DFT results

1. V2GaC [P63/mmc]: vdW-DF-cx mean density of states in a window of roughly ±0.4 eV centred on E_F 0.569 states/eV per atom
2. tetragonal Ga₃Pt₄MnCa₂ [No. 115]: PBEsol mean density of states in a window of roughly ±0.4 eV centred on E_F 0.453 states/eV per atom, spin polarisation of the electronic states near the Fermi level -11.67 %, largest on-site spin moment 3.706 μ_B
3. tetragonal GaMnGe [No. 129], Pb-for-Ge substitution (Pb_Ge), Pb doping level: 25%: PBEsol mean density of states in a window of roughly ±0.4 eV centred on E_F 0.629 states/eV per atom, spin polarisation of the electronic states near the Fermi level -20.15 %, total spin moment per cell 7.872 μ_B, largest on-site spin moment 2.051 μ_B
4. Zr5BSn3 [P63/mcm], Bi substituting for Sn, 1 in 12: PBEsol mean density of states in a window of roughly ±0.4 eV centred on E_F 0.597 states/eV per atom
5. hexagonal Pt₂LaSrP₂ [No. 194]: PBEsol mean density of states in a window of roughly ±0.4 eV centred on E_F 0.364 states/eV per atom
6. cubic BiSnAu [No. 216], neutral Bi-on-Sn antisite defect (Bi_Sn), simulation box of 24 atoms: HSE06 mean density of states in a window of roughly ±0.4 eV centred on E_F 0.321 states/eV per atom
7. cubic RhRuMgSi [No. 216], Ge-for-Si substitution (Ge_Si), site fraction 1/8: r2SCAN+SOC mean density of states in a window of roughly ±0.4 eV centred on E_F 0.336 states/eV per atom
8. orthorhombic AuYLaSi₃ [No. 69], neutral Y-site vacancy (V_Y), simulation box of 24 atoms: r2SCAN+SOC mean density of states in a window of roughly ±0.4 eV centred on E_F 0.357 states/eV per atom
9. tetragonal SnZn₂La₅ [No. 140], Cu-for-Zn substitution (Cu_Zn), site fraction 1/8: r2SCAN+D3(BJ) mean density of states in a window of roughly ±0.4 eV centred on E_F 1.077 states/eV per atom
10. BaPd2Cd [Pmmn]: r2SCAN+D3(BJ) mean density of states in a window of roughly ±0.4 eV centred on E_F 0.377 states/eV per atom
11. orthorhombic MoB [No. 62]: r2SCAN+SOC mean density of states in a window of roughly ±0.4 eV centred on E_F 0.504 states/eV per atom
12. rhombohedral IrSr₂Ge [No. 160]: vdW-DF3-opt1 mean density of states in a window of roughly ±0.4 eV centred on E_F 0.820 states/eV per atom
13. hexagonal Hf₅Ge₃ [No. 193], La-for-Hf substitution (La_Hf) (8-fold site), site fraction 1/20: PBEsol mean density of states in a window of roughly ±0.4 eV centred on E_F 0.529 states/eV per atom
14. tetragonal InIr₂Ti [No. 139]: PBEsol mean density of states in a window of roughly ±0.4 eV centred on E_F 0.321 states/eV per atom, modulus of rigidity (Hill average) 100.2 GPa, VRH Young's modulus 262.9 GPa, elastic constant C11 320.7 GPa, elastic constant C12 178.8 GPa, elastic constant C13 188.1 GPa
15. tetragonal In₂Ir₂Sr [No. 139], Al-for-In substitution (Al_In), site fraction 1/10: r2SCAN+SOC mean density of states in a window of roughly ±0.4 eV centred on E_F 0.499 states/eV per atom
16. rhombohedral NiCaBa₃ [No. 166]: r2SCAN mean density of states in a window of roughly ±0.4 eV centred on E_F 0.841 states/eV per atom
17. tetragonal Hf₃Ge₂ [No. 127], Co-for-Hf substitution (Co_Hf) (6-fold site), Co doping level: 8.33%: r2SCAN mean density of states in a window of roughly ±0.4 eV centred on E_F 0.580 states/eV per atom
18. Sc8Bi3AsTe4 [R-3m]: vdW-DF mean density of states in a window of roughly ±0.4 eV centred on E_F 0.586 states/eV per atom
19. orthorhombic Mo₅VTi₂N₄ [No. 25]: OFR2 mean density of states in a window of roughly ±0.4 eV centred on E_F 0.557 states/eV per atom
20. Ta3Fe [Pm-3n]: r2SCAN+SOC mean density of states in a window of roughly ±0.4 eV centred on E_F 0.700 states/eV per atom
21. tetragonal Al₄PtSi [No. 123], neutral Pt-on-Al antisite defect (Pt_Al), simulation box of 24 atoms: r2SCAN+rVV10 mean density of states in a window of roughly ±0.4 eV centred on E_F 0.289 states/eV per atom
22. Sc5CCl8 [C2/m], S substituting for Cl (site 2 of 4), 1 in 16: HSE06 mean density of states in a window of roughly ±0.4 eV centred on E_F 0.233 states/eV per atom
23. Sc3Hf2Sb3 [P63/mcm]: PBEsol mean density of states in a window of roughly ±0.4 eV centred on E_F 0.626 states/eV per atom
24. YRh4Si2 [P42/mnm]: HSE06 mean density of states in a window of roughly ±0.4 eV centred on E_F 0.421 states/eV per atom